Calculated properties

At the MS1 level, tetragonal Sr2BaCd (P4mm, No. 99) shows an atomic volume of 48 Å3/atom.

According to DFT (PBEsol), tetragonal Au2In3Ag (P-4m2, No. 115) has a bulk modulus of 83 GPa.